Calculated properties

* 8H-ZnS (space group P63mc): r²SCAN+U, scaled to measurement Mn²⁺ emission energy (r2SCAN+U) 2.20 eV
* monoclinic Ba6Si2O (space group P2_1/c): DD-r²SCANH with spin-orbit coupling calculated band-gap energy 0.33 eV
* LiSrP (space group P63/mmc): r2SCAN magnetic moment 0.00 μB/atom
* tetragonal Mo2Si (space group I4/mcm), He in an interstitial position: r2SCAN binding energy of an extra helium atom to the host lattice -4.23 eV, relaxation volume of one He interstitial 6.8 Å^3, He-induced change in net cell magnetic moment (one atom added) 0.00 Bohr magnetons